When Dy4NiGa12 [Im-3m, #229] is calculated with r²SCAN, the room-temperature resistivity is 26.0 μΩ-cm.
We ran r²SCAN on Pd2In3 [P-3m1, #164] and found that its room-temperature resistivity is 8.8 μΩ-cm.
We ran r²SCAN on Pd5ZnP [P4/mmm] and found that its room-temperature resistivity is 12.0 μΩ-cm.
When TiP-type HfAs [P63/mmc] is calculated with r²SCAN, the room-temperature resistivity is 37.0 μΩ-cm.
We ran r²SCAN on C15 Laves phase BaPt2 and found that its room-temperature resistivity is 29.0 μΩ-cm.
We ran PBEsol with spin–orbit coupling on Hf2V3Co [R-3m, #166] and found that its room-temperature resistivity is 45.0 μΩ-cm.
When C15 LaRh2 is calculated with r²SCAN, the room-temperature resistivity is 28.0 μΩ-cm.
When Bi2AsTe [R-3m, #166] is calculated with PBEsol with spin–orbit coupling, the room-temperature resistivity is 28.0 μΩ-cm.